Simulation summary

## F replacing one Se atom in an isolated Janus MoSSe monolayer of 2H type
HSE results
remark: such sites, shapes and spins missed their lab check
net spin magnetic moment (q = +1): 0.0 μB
nearest-neighbor distance of the F atom (to Mo) in the +1 charge state: 2.19 angstrom
atomic charge of F by Bader partitioning, total charge +1: -0.73 e
net spin magnetic moment (q = 0): 1 μB
nearest-neighbor distance of the F atom (to Mo) in the 0 charge state: 2.13 angstrom
atomic charge of F by Bader partitioning, total charge 0: -0.75 e

## aluminum nitride (AlN), Pt replacing Al (Pt_Al), charge-state-specific ground-state geometry
HSE results
remark: a doubtful electronic state; it may have changed its form; not checked against measurements
(0/-1) charge transition level above the VBM at -2% biaxial strain in the (001) plane: 2.929 eV

## gas-phase reaction ZrCl4 + HF → ZrFCl3 + HCl
transition-state theory on CCSD(T)//PBE0-D3(BJ) results
remark: not checked against measurements; the reactants first form a complex; the barrier from the reactants' complex may be much higher
log10(k′/s⁻¹), with k′ the pseudo-first-order rate constant at 100 Pa co-reactant and 200 °C: 2.7
log10(k′/s⁻¹), with k′ the pseudo-first-order rate constant at 100 Pa co-reactant and 300 °C: 2.8
log10(k′/s⁻¹), with k′ the pseudo-first-order rate constant at 100 Pa co-reactant and 400 °C: 2.9

## pristine Ru(0001) slab, band of the symmetric N-H stretch of NH2 bonded to two Ru (one mode per cell) at the reacting site after the step NH3 → NH2* + H* (NH3 dissociates at a bond to H), A_cell = 1.0 nm²
GGA-PBEsol results
remark: such values missed their lab check in r2SCAN+rVV10; the product may have lower forms
harmonic normal-mode frequency: 3317 1/cm

## a-SiO2 with an OH site density of 4.1 sites/nm², reaction O-H* + SiHCl3 → O-SiHCl2* + HCl, 1.45 nm² periodic slab, gas held at 10 Pa
transition-state theory on optB88-vdW//r2SCAN+rVV10 results
remark: r2SCAN+rVV10 missed its lab check on sticking probabilities; one patch of a glass that a learned potential made; the adsorbed and transition states count from slightly different forms of the surface; the reference surface relaxed to a lower form; the slab has a lower form
Arrhenius activation energy of the reaction from the adsorbed state at 250 °C: 0.85 eV
log10 k_fwd (k_fwd in s⁻¹, adsorbed reactant) at 250 °C: 2.1

## the reaction Ir(MeCp)(cod)* + O* → Ir(cyclo[CCH2CH2CHCHCH2CH2CH])(MeCp)* + OH* on Ir(211), cod: 1,5-cyclooctadiene
harmonic transition-state theory on RPBE//rev-vdW-DF2 results
log₁₀(k_1/s⁻¹), forward step, per site with θ = 1 for each adsorbed reactant, T = 200 °C: -10.3
log₁₀(k_1/s⁻¹), forward step, per site with θ = 1 for each adsorbed reactant, T = 300 °C: -6.4
log₁₀(k_1/s⁻¹), forward step, per site with θ = 1 for each adsorbed reactant, T = 400 °C: -3.7
log10 of the reverse rate constant in s⁻¹ at 300 °C, per site at unit coverages: -17.3

## gallium(III) nitride (GaN), N interstitial adjacent to H at an interstitial site (N_i–H_i), charge +1, C1 symmetry, local vibrational mode: the 5th highest of 7, mostly of atoms other than the defect's H and N
r²SCAN results
remark: may lie within the host's longitudinal optical band
fraction of the mode's kinetic energy on one N atom 1.34 Å from the defect N atom: 0.65
fraction of the mode's kinetic energy localized on the defect's H atom: 0.03
fraction of the mode's kinetic energy on a nearby Ga atom (larger contribution of 2 such atoms): 0.02
modal KE fraction (nearby Ga, lower value of 2): 0.02

## Ba-doped m-Hf0.5Zr0.5O2 (P21/c), 3.12 cat% Ba, with 1.56% compensating O vacancies, coherent with the (001) plane of the polar phase at +3% biaxial strain, in its own most stable orientation, one SQS supercell (Zr16Hf15BaO63)
r2SCAN+rVV10 results
mass density: 7.716 g/cm^3
effective polar phonon wavenumber: 331 1/cm

## Mo(CO)2* → Mo(CO)* + CO* on Mo(321) precovered with 10.8 N atoms/nm², lateral cell area: 1.11 nm²
RPBE//rev-vdW-DF2 results
remark: this method puts whole depositions too far uphill; the surface itself rearranges; the layer rearranges into a higher form than its reference, and a lower one may exist; the layer rearranges into a lower form than its reference; the layer has a lower arrangement that the search missed; the search may have missed a lower arrangement of the layer
Δ_rE for separately adsorbed species: -0.26 eV

## monoclinic zirconium dioxide [P2_1/c], H at an interstitial site adjacent to H at an interstitial site (H_i–H_i), charge +1, spin 1/2, about C1 symmetry, nucleus: H with 1 O at 0.98 Å and 1 Zr at 2.39 Å, part of the defect, 3.12 Å from the atom with the most spin
r2SCAN on HSE06 geometries results
remark: this charge is never the stable one
¹H isotropic hyperfine coupling constant: 0.86 MHz
¹H dipolar hyperfine coupling T (A∥ = a_iso + 2T): 1.15 MHz
spin density integrated over the atom's Voronoi cell: 0.004 electrons

## gaseous Ga(OiPr)⁺, doublet, cation of: isopropoxogallium
ωB97X-D3(BJ) results
zero-point energy: 2.625 eV

## amorphous Ga2O3, O atom (bonded to 3 Ga; 2.61 Å from the defect) at an O vacancy holding one H (charge -1; as H on metal; the missing O was bonded to 3 Ga; nearest metals Ga at 1.5 Å, Ga at 1.7 Å, Ga at 2.2 Å, Ga at 2.9 Å and Ga at 3.4 Å)
r²SCAN results
remark: not checked against measurements; a learned potential made the glass; metals trap two of the electrons, and in HSE06 such forms are almost never as stable as charge +1; includes a lasting rearrangement of the glass; without the cell's charged background, about 0.2 eV higher per unit of positive charge; with the core hole its sign may differ
initial-state O 1s core-level shift (CLS) from the mean O binding energy in the defect-free film: -0.21 eV
initial-state contribution to the O 1s binding energy shift, referenced to the same atom with no defect present: -0.03 eV